MGGAC run on ZnMoO₄ (zinc molybdate) (P2₁/c), vanadium-on-molybdenum substitution, 1 in 4 finished: net spin moment of the cell = 1 μB, largest spin moment on one atom = 0.279 μB
HSE06 hybrid DFT run on ordered Sr₁.₅Ca₀.₅Zn, (110)-oriented film, about 8 Å thick, with Y for the outermost Ca finished: density of states within about 0.2 eV of the Fermi level = 0.773 states/eV per atom
HSE06 hybrid DFT run on Ag2CdZn3Ga2S8 (P1), Ti substituting for Ga (site 2 of 2), 1 in 4 finished: substitution energy = -1.2 eV
r2SCAN meta-GGA run on InTl₄Br₅ (I4/m), (100) facet, 10.3 Å film finished: electron affinity = 2.7 eV
r2SCAN meta-GGA run on TlSr (Pm3̄m) finished: lattice constant a = 4.068 Å, density = 7.204 g/cm³, mean distance to the nearest neighbour = 3.523 Å, shortest distance between two atoms = 3.523 Å [measured: a = 4.02 Å (B2)]
HSE06 hybrid DFT run on KNO2 (P21/c), (010) surface, 14.3 Å film finished: calculated band gap = 4.2 eV
r2SCAN meta-GGA run on NaTl2AlF6 (Fm-3m), (110) surface, 8.8 Å film finished: calculated smallest direct gap = 4.581 eV
EAM (force field) run on AlAuTi (P6₃/mmc), (112̄0) facet, 6.6 Å film finished: surface energy = 1.0 J/m²